DFT results

formula, space group, system, functional, remark, result
Ti2RhPdGa2, P-6m2, -, vdW-DF3-opt1, -, average DOS within approximately ±0.2 eV of the Fermi level 0.486 states/eV per atom
Ta3AsP2, P-6m2, -, HSE06 hybrid DFT, -, formation energy -0.98 eV/atom
LiVI3, P63/mmc, -, r2SCAN meta-GGA, not the ground state; doubtful, reciprocal of the direction-averaged inverse hole effective mass 4.025 m_e
TaNb2Cr2Mo, Cmmm, ε_biax = +1.2% in the (010) plane, DFT-LDA, -, average DOS within approximately ±0.2 eV of the Fermi level 0.757 states/eV per atom; energy difference ΔE with respect to the unstrained lattice 4.736 meV atom⁻¹; average in-plane stress (σ_xx + σ_yy)/2 (tensile > 0) 4.011 GPa
Sr2CaMg6Sb6, P-31m, -, PET-OMat-S (machine-learned potential), -, formation energy -0.73 eV/atom
RbAu, Fm-3m, constrained to the CsAu lattice, HSE06 hybrid DFT, without LO-TO splitting, highest phonon wavenumber at q = 0 (without LO–TO splitting) 43 cm⁻¹
Pt6SnPb5, R32, ε_biax = -0.75% in the (0001) plane, r2SCAN+SOC, -, V/N 21.6 A^3/atom
CdZn4Se4Te, Imm2, -, r2SCAN meta-GGA, -, lowest zone-center optical phonon frequency (negative if imaginary) 36.17 cm⁻¹
Ge5S2Se6Te2, P3m1, -, rVV10, -, formation energy -0.09 eV/atom
Cu2AgZn, P4/mmm, -, MACE-MPA-0 (machine-learned potential), -, V/N 14.1 A^3/atom
HfGe3O8, P2/m, -, DFT (PBEsol), -, V/N 10.2 A^3/atom
Ta2WC2Si, I4mm, -, DFT (PBEsol), -, formation energy -0.19 eV/atom